P63mc AlN containing 1.3×10²¹ cm⁻³ of As_N substitutional defects (2.78% of N sites), non-SOC calculation, ordered array of neutral impurities, host at its undoped r2SCAN lattice constants by LAK on r2SCAN geometries (remark: not checked against measurements; the valence band edge is ill-defined) -> calculated average position of the impurity-derived gap band with respect to the valence band top 0.81 eV, calculated energy of the in-gap impurity band bottom with respect to the valence band edge 0.49 eV, calculated energy above the VBM of the top of the impurity band in the bandgap 1.09 eV, fractional occupancy f of the in-gap impurity band 100 %, As character of the in-gap impurity band 37 %, percentage of the dopant-induced band in the gap residing on the atoms next to arsenic 15 %
NiSi (space group Pnma), Br trapped at a vacancy of Ni, Br next to 5 Ni and 3 Si, one Si atom moved from its own site to a site of Ni, including the vacancy's formation, Br taken from HBr with release of H2, removed Ni referred to the pure element by r2SCAN+rVV10 on rescaled r2SCAN geometries (remark: not checked against measurements) -> solution energy E_sol excluding zero-point energy 5.94 eV, ZPE-corrected solution energy (ZPE from r2SCAN) 5.95 eV
GaN, Mg replacing Ga next to Si replacing Ga, in the q = 0 charge state by DFT (r2SCAN) (remark: such values missed their lab check) -> initial-state shift in N 1s core-electron binding energy (ΔCEBE) from its perfect-crystal value, for a single atom 1.1 Å from the defect center -0.30 eV, initial-state chemical shift of the N 1s binding energy with respect to the defect-free host, averaged over 2 atoms located 2.4 Å from the center of the defect 0.40 eV, initial-state ΔEB(N 1s), defective minus perfect crystal, for a single atom 2.6 Å from the defect centre (lower signed value of 2 site types there) -0.82 eV, initial-state N 1s core-level binding energy shift relative to the pristine crystal for an atom 2.6 Å from the defect center (higher value of 2 inequivalent site types at that distance) -0.76 eV, initial-state shift in N 1s core-electron binding energy (ΔCEBE) from its perfect-crystal value, for a single atom 3.2 Å from the defect center 0.41 eV, initial-state shift in N 1s core-electron binding energy (ΔCEBE) from its perfect-crystal value, for a single atom 3.5 Å from the defect center -0.81 eV
rupture of the Ga–N bond of Ga(OH)₂(H₂O)-NHGa(OH)₂(H₂O) (a molecular model of GaN) on attack by acetic acid in water, microsolvated by 3 extra waters, 1 mol/L etchant, metal binds the entering ligand first by ωB97M-V/C-PCM//B3LYP-D4 (remark: this method missed its lab check; the change with temperature is unreliable; the metal has fewer neighbors than in many solids, so may react far more easily than its film; the metal may hold too few waters; ωB97M-V's barriers on metals are below measured ones; forms with a further bridge, which can be much lower, were left out) -> log10 of the reaction rate per bond in 1/s from the Eyring equation at 80 °C with 1 M etchant 4.6
reaction CH₃OH* → CH₃* + OH* on Ru(0001) precovered with 2.5 acac per nm², 1.59 nm² cell, acac: acetylacetonate by rev-vdW-DF2 (remark: the barrier may be too high, as the path starts above the reactants' lowest state; the barrier may be too low, as DFT didn't follow the whole path) -> transition-state C–O bond length for the bond being broken 2.20 Å, modulus of the imaginary harmonic frequency of the transition structure on a rigid slab 352 cm^-1, Q_ads^TS (Bader, net) -0.36 e, zero-point vibrational energy correction to the forward reaction barrier -0.18 eV
(Na, Al)-codoped w-ZnO with Na on 8.33% and Al on 8.33% of cation sites, zero pressure, single Zn₄₀Na₄Al₄O₄₈ SQS realization, uniform (no nucleation or domain walls) switching through the layered hexagonal structure by DFT-PBEsol (remark: not checked against measurements) -> switching barrier Eb 78.0 meV per formula unit, energy difference between the reversed and initial states at fixed dopant positions 3.1 meV per formula unit, Ps along c (ΔP/2) 84.2 μC/cm2
TiN(100) surface without adsorbates, reaction AlCl3 → AlCl2* + Cl* (dissociative adsorption), surface cell area 1.16 nm² by RPBE//r2SCAN+rVV10 (remark: r2SCAN+rVV10 missed its lab check on barriers; its electronic state is in doubt) -> activation barrier from the adsorbed state 1.27 eV
ZnO, Ag replacing Zn next to Si replacing Zn, lowest-energy configuration for each charge state by DFT (r2SCAN) (remark: not checked against measurements) -> relaxation volume (charge state +1, electron reservoir at the VBM) 5.8 Å^3, relaxation volume in charge state +1 with the Fermi level at the conduction band minimum 7.4 Å^3, strain derivative of the defect formation energy, dE_f/dε, for biaxial tension in the (001) plane, q = +1, EF at the VBM -76 meV/%, strain derivative of the defect formation energy for uniaxial stress along [100] (tensile strain positive), charge state +1, EF at the VBM, minimum over defect orientations -39 meV/%, formation energy change per unit tensile strain under [100] uniaxial stress, highest value over orientations, q = +1, EF at the valence band maximum -9 meV/%